{"compound": "cobalt (Co)", "space_group": "P63/mmc", "system": "surface step with line direction [-12-10] on the (10-10) plane, unreconstructed, terrace ending in a close pair of planes, one layer high, from the vicinal (40-41) surface with terraces 15.8 Å wide, lowest-energy edge termination in PBEsol, whose least coordinated atom is Co with 8 neighbours", "method": "GGA-PBEsol", "step relaxation energy per period (unrelaxed minus relaxed) [meV]": 11, "broken-bond count per step-edge repeat length (terrace contribution subtracted, neighbour cut-off 2.92 Å)": 1, "translational period parallel to the ledge [Å]": 2.45, "height difference between adjacent terraces [Å]": 2.13}